- Ru(0001)-(2×2) with 0.25 ML of O in hcp sites, Sn atom (bonded to 4 N, and to 2 Ru of the surface) of intact adsorbed Sn(NMe2)4, adsorbate coverage of 0.99 per nm²: r²SCAN+rVV10 (remark: at best metastable, as a reacted form is lower; a bond of the surface opens) shortest bond length Sn-N 2.07 Å, longest bond length Sn-N 2.40 Å, shortest bond length Sn-Ru (to the surface) 2.83 Å, longest bond length Sn-Ru (to the surface) 2.89 Å, height above the adsorbate-free surface's top heavy atom 1.4 Å
- a-SiO2 (4.1 OH/nm²), Sn atom (in C8H25N4Sn; bonded to 4 N, and to O of the surface) of reacted Sn(NMe2)4 (turned into C8H25N4Sn (with H from the slab, on O)), adsorbate coverage of 0.69 per nm²: r²SCAN+rVV10 (remark: one small patch, and a learned potential made the glass; the surface is metastable, as it has a lower form; other products may be lower) shortest bond length Sn-N 2.05 Å, longest bond length Sn-N 2.39 Å, bond length Sn-O (to the surface) 2.05 Å, height above the adsorbate-free surface's top heavy atom 1.3 Å